Crystal  Space group  Method  Remark  Result
film of FeSi(110) on cubic ZrO<sub>2</sub>(110)  -  r2SCAN+rVV10  -  W<sub>sep</sub> 1.59 J m⁻²; shortest nearest-neighbor distance across the interface 1.69 Å; interface dipole potential 2.47 eV
V<sub>2</sub>O<sub>5</sub>(001)/hexagonal MoTe<sub>2</sub>(0001) heterostructure  -  r2SCAN+rVV10 with HSE06 band edges  -  VBM of the film relative to the substrate -2.23 eV; CBM of the film relative to the substrate -0.608 eV
film of HfIr<sub>3</sub>(110) on Bi<sub>2</sub>Te<sub>3</sub>(0001)  -  r2SCAN+rVV10  this method failed a lab check: work of separation  W<sub>sep</sub> 2.81 J m⁻²
Co<sub>2</sub>AlSi<sub>2</sub>(0001)/Na<sub>2</sub>S(111)  -  r2SCAN+rVV10 with HSE06 band edges  this method failed a lab check: a barrier's change between two metals on one substrate  n-type SBH 2.61 eV; p-type SBH 0.975 eV
Zn4Se3S  P-43m  r2SCAN  -  enthalpy of formation -0.88 eV/atom
Hf<sub>3</sub>Si<sub>2</sub>(110)/AgAlSe<sub>2</sub>(101)  -  r2SCAN+rVV10 with HSE06 band edges  this method failed a lab check: a barrier's change between two metals on one substrate  n-type SBH 0.206 eV; p-type SBH 2.11 eV
Sr<sub>3</sub>P<sub>2</sub>O<sub>8</sub>(01-12)/ScNiBi(110) heterostructure  -  r2SCAN+rVV10 with HSE06 band edges  -  VBM of the film relative to the substrate -4.61 eV; CBM of the film relative to the substrate 2.72 eV
film of Pr(0001) on InOF(100)  -  r2SCAN+rVV10  -  shortest nearest-neighbor distance across the interface 2.27 Å; interface dipole potential -2.29 eV
LiTa<sub>3</sub>O<sub>8</sub>(110)/AlInAs<sub>2</sub>(100) [zincblende (110)] heterostructure  -  r2SCAN+rVV10 with HSE06 band edges  -  VBM of the film relative to the substrate -4.01 eV; CBM of the film relative to the substrate -0.506 eV
ML SnS<sub>2</sub> in contact with Ti(0001)  -  r2SCAN+rVV10  the sheet didn't stay whole  unrelaxed interfacial cleavage energy 9.19 J m⁻²; sheet-to-surface distance 1.52 Å; contact work function 4.68 eV; vacuum-level shift ΔE<sub>vac</sub> upon sheet adsorption 1.39 eV
Cu(001) on PbWO<sub>4</sub>(101) (scheelite structure)  -  r2SCAN+rVV10  -  separation between the metal and substrate slabs 2.11 Å
trigonal GeSb<sub>4</sub>Te<sub>7</sub>  -  r2SCAN+D4  -  shear modulus G 21 GPa; elastic modulus (E) 52 GPa
P6/mmm LaCu2(0001) on Im-3m W(110)  -  r2SCAN+rVV10  -  W<sub>sep</sub> 3.98 J m⁻²; shortest nearest-neighbor distance across the interface 2.52 Å; work function of the film minus that of the substrate -0.637 eV
film of TaRu(111) on OsP<sub>2</sub>(101)  -  r2SCAN+rVV10  -  shortest nearest-neighbor distance across the interface 2.36 Å; interface dipole potential -1.08 eV
vertical ZrNBr/Sb<sub>2</sub>Te<sub>2</sub>Se heterostructure of monolayers  -  r2SCAN+rVV10  -  binding energy E<sub>b</sub> 13.5 meV Å⁻²; separation between the two sheets 3.65 Å; interface dipole energy -0.0450 eV
Pd(001) on ZrO2(111) (baddeleyite structure)  -  r2SCAN+rVV10 with HSE06 band edges  -  n-type SBH 1.95 eV